Computed values

Compound  Space group  System  Theory  Remark  Result
TaNbP₂  C2  -  HSE06  -  calculated gap between filled and empty levels 0.000 eV
NiCu₃  R3̄m  Au_{Cu} (site 3 of 4), 4.17% Au-doped  r2SCAN+SOC  doubtful: differences from other cells or methods may come from unequal k-meshes, smearings or other settings  density of states within about 0.4 eV of the Fermi level 0.607 states/eV per atom